DFT results

the gas-phase dissociative ionization e⁻ + SiOI2 → SiI2 + O⁺ + 2 e⁻
functional: PBE0-D3(BJ)//ωB97X-D3(BJ)
remark: not checked against measurements
0 K thermochemical threshold energy: 19.19 eV